Computed values

Q: What does PBE+D3(BJ) give for ZnMgS₁₀ [C2/m, monoclinic]?
A: The calculated density is 2.550 g/cm3, the ⟨dNN⟩ is 2.133 Å, the unit-cell edge length a is 10.19 Å, the length of lattice vector b is 8.100 Å, the length of lattice vector c is 6.727 Å and the interaxial angle β in the conventional cell is 105.8 °.

Task: estimate the PBE+D3(BJ) result for WMoS₃Se [P3m1, trigonal].
Answer: calculated density 7.019 g/cm3, ⟨dNN⟩ 2.425 Å, unit-cell edge length a 3.181 Å, length of lattice vector c 12.28 Å and mean distance d_avg of the 6 nearest atoms from the Mo site 2.457 Å

Task: estimate the PBE result for MoHfS₅ [I4mm, tetragonal].
Answer: calculated density 2.939 g/cm3, ⟨dNN⟩ 2.295 Å, unit-cell edge length a 6.480 Å, length of lattice vector c 11.70 Å and mean distance d_avg of the 5 nearest atoms from the Hf site 2.429 Å

Q: What does r2SCAN give for Ti3MoSi8 [Amm2]?
A: The calculated density is 4.555 g/cm3, the ⟨dNN⟩ is 2.482 Å, the unit-cell edge length a is 7.134 Å, the length of lattice vector b is 3.502 Å, the length of lattice vector c is 13.54 Å and the mean distance d_avg of the 10 nearest atoms from the Mo site is 2.673 Å.

Task: estimate the r2SCAN result for AlLuSc₂O₆ [P-6m2, hexagonal].
Answer: calculated density 5.346 g/cm3, ⟨dNN⟩ 2.011 Å, unit-cell edge length a 3.436 Å, length of lattice vector c 11.78 Å and mean distance d_avg of the 3 nearest atoms from the Lu site 1.984 Å

Q: What does PBEsol give for Na3AsS4 [P-43m]?
A: The calculated density is 1.421 g/cm3, the ⟨dNN⟩ is 2.412 Å, the unit-cell edge length a is 6.826 Å and the mean distance d_avg of the 4 nearest atoms from the As site is 2.182 Å.

Q: What does PBE give for RuTl₃F₆ [Fm-3m, cubic]?
A: The calculated density is 6.924 g/cm3, the ⟨dNN⟩ is 2.326 Å, the unit-cell edge length a is 9.262 Å and the mean distance d_avg of the 6 nearest atoms from the Ru site is 2.008 Å.

Q: What does PBE give for Al₂BiLaO₆ [I-42m, tetragonal]?
A: The calculated density is 7.461 g/cm3, the ⟨dNN⟩ is 2.037 Å, the unit-cell edge length a is 5.371 Å, the length of lattice vector c is 7.683 Å and the mean distance d_avg of the 4 nearest atoms from the Bi site is 2.475 Å.

Q: What does PBE+D3(BJ) give for HfTiS₃Se [P3m1, trigonal]?
A: The calculated density is 5.321 g/cm3, the ⟨dNN⟩ is 2.495 Å, the unit-cell edge length a is 3.520 Å, the length of lattice vector c is 11.68 Å and the mean distance d_avg of the 6 nearest atoms from the Hf site is 2.520 Å.

Q: What does PBE give for CuGaSTe [Pm]?
A: The calculated density is 4.497 g/cm3, the ⟨dNN⟩ is 2.400 Å, the unit-cell edge length a is 6.369 Å, the length of lattice vector b is 3.843 Å, the length of lattice vector c is 8.957 Å and the interaxial angle β in the conventional cell is 99.32 °.

Task: estimate the LDA result for Ga2AlAs3 [P3m1] (remark: doubtful).
Answer: calculated density 4.868 g/cm3

Q: What does PBEsol give for K₂H₂OS [Pm, monoclinic]?
A: The calculated density is 1.855 g/cm3, the ⟨dNN⟩ is 1.671 Å, the unit-cell edge length a is 3.949 Å, the length of lattice vector b is 4.309 Å, the length of lattice vector c is 6.839 Å and the interaxial angle β in the conventional cell is 99.38 °.